Simulation summary

At the DFT (r2SCAN) level, a Si dangling bond (backed by two Si and one O) with B in place of the Si near the interface of La-doped HfO2/SiO2 on Si(001) (0.4 Å into the Si from interface 4, the lower (001) face of Si against SiO2) (remark: one site in one model; shallow levels aren't counted) shows a stable charge across the gap of Si of 0.00 e.